Zr-Tc compound Zr2Tc [Cmcm, No. 63], (021) surface by r2SCAN → workfunction 3.31 eV
Sr-Ac-Rh compound SrAcRh [Pmmn, No. 59], (001) surface by r2SCAN → workfunction 2.31 eV
Sc-Ir-In compound ScIr2In [P4/mmm, No. 123], (111) surface by r2SCAN → workfunction 4.70 eV
Dy-Pd-Cd compound DyPdCd2 [Cmcm, No. 63], (131) surface by r2SCAN → workfunction 3.71 eV
Gd-Hg compound GdHg3 [P6_3/mmc, No. 194], (11-20) surface by r2SCAN → workfunction 4.04 eV
rhombohedral AlPd, (31-42) surface by r2SCAN+rVV10 → workfunction 4.76 eV
Ba-Tl compound BaTl8 [I4/mmm, No. 139], (301) surface by r2SCAN+rVV10 → workfunction 3.46 eV
Ta-Ni-Al compound Ta4NiAl [P4/mcc, No. 124], (201) surface, nonmagnetic calculation by r2SCAN → workfunction 4.12 eV